DFT results

## gaseous Fe(C15H23Si2)2 (C15H23Si2 has SMILES C[Si](C)(C)c1cc([Si](C)(C)C)[c-]2ccccc12), corresponding to the crystal of space group P21/c with a primitive cell of 4 formula units
r²SCAN on an unrelaxed geometry taken from a crystal results
relative energy of S = 1, referenced to S = 0: 83 kJ mol⁻¹
relative energy of S = 2, referenced to S = 0: 136 kJ mol⁻¹

## monoclinic zirconium(IV) oxide (P2₁/c, no. 14), Zr-site Si, neutral charge state, relaxed off-site Si, defect density 1e20 cm^-3, orientation-averaged
PBEsol (partly with r²SCAN force constants) + T-matrix and Boltzmann transport results
remark: the same calculation in r2SCAN missed its lab check; the host's anharmonic force constants fit less well than usual
suppression of the phonon thermal conductivity at 300 K: 22 %
additional thermal resistivity at 300 K: 26 m K/kW

## amorphous In-Ga oxide (In:Ga = 3:1), O atom (bonded to 2 In and 1 Ga; 3.64 Å from the defect) at an O vacancy (charge +2; the missing O was bonded to 2 In and 1 Ga; nearest metals Ga at 2.1 Å, In at 2.5 Å, In at 2.7 Å, In at 3.1 Å and In at 3.2 Å)
r2SCAN results
remark: such values missed their lab check; a learned potential made the glass
nuclear quadrupole coupling constant C_Q of ¹⁷O: 5.94 MHz
quadrupolar asymmetry: 0.52

## short-circuited Mo(110)/Pca2_1-HfO₂(001)/Mo(110) heterostructure, 8 cation planes thick, bcc Mo strained to fit the film, abrupt single-domain model, polarization counted from cubic fluorite, with 1 O removed for each outermost cation at its top interface, polarized toward the top interface
RPBE on r²SCAN+rVV10 geometries results
remark: the same calculation in HSE06 missed its lab check
conduction-band offset from the electrode Fermi level (P away from the interface): 1.58 eV
φ_Bn at the interface where P points from the film into the electrode: 0.59 eV
p-type SBH (polarization away from the interface): 2.93 eV
Φ_p (P pointing toward the interface): 3.92 eV